| formula | symmetry | method | elastic stiffness constant C44 [GPa] | elastic stiffness constant C55 [GPa] | elastic stiffness constant C66 [GPa] | elastic stiffness constant C15 [GPa] | elastic stiffness constant C25 [GPa] | elastic stiffness constant C35 [GPa] |
|---|---|---|---|---|---|---|---|---|
| Sc4Bi2SbAs | P2/m, monoclinic | r2SCAN+rVV10 | 57.0 | 56.4 | 43.4 | -18.0 | 18.2 | 0.5 |